DFT results

Na8SnO6 in R-3, #148 / r²SCAN+rVV10 (remark: the crystal is unstable) / oxidation potential vs. Na metal: 1.42 V / lower limit of the electrochemical stability window vs. Na: 0.69 V / voltage window width ΔV (vs. Na): 0.73 V
Na2LiGdBr6 in R3, #146 / r²SCAN+rVV10 (remark: the crystal is unstable) / oxidation potential vs. Na metal: 3.49 V / lower limit of the electrochemical stability window vs. Na: 1.53 V / voltage window width ΔV (vs. Na): 1.95 V